HSE06 hybrid DFT predicts that Sr2ZrPbO6 (I4/m) has a theoretical electronic band gap of 3.85 eV.
DFT (PBEsol) predicts that ordered LaPdAl₀.₅In₀.₅Ga₂ (Pmm2) has a θ_D from elastic constants of 279.6 K.
DFT (PBEsol) gives La2FeIr4Si3 (P-4m2) (remark: not the ground state) a net magnetic moment μ of 0.22 μB per atom.
PBEsol+DMFT predicts that Al3 Cu1 Ni1 (Imm2) has a highest long-lived on-site d-electron moment in the paramagnetic (PM) phase of 0.023 μ_B, a max. instantaneous d moment of 0.935 μ_B and an effective mass enhancement of 1.044.
BEEF-vdW gives Ba2AgCd4Al3 (P-4m2) a theoretical electronic band gap of 0.00 eV.
DFT-LDA gives Ge4 Si3 (R3m) (remark: doubtful: it includes the strain energy of another functional's geometry) an E_f of 0.02 eV atom⁻¹.
DFT (PBEsol) predicts that Al2 Co1 Cu6 Rh3 (Cm) has a density of states N(E) averaged over approximately E_F ± 0.4 eV of 0.637 states/eV per atom, a spin polarization near E_F of -30.82 % and a largest on-site spin moment of 1.746 μ_B.
DFT-LDA predicts that B2 IrAl (+3% uniaxial deformation along [110], cell otherwise fixed) has a strain energy of 15.28 meV per atom and a uniaxial stress σ (positive in tension) of 11.48 GPa.